Computed values

With PET-OMAD-S (machine-learned potential), we obtain for Al3Mo2 (space group I4/mmm) (external pressure of 4.5 GPa) a volume of 14.7 Å³/atom.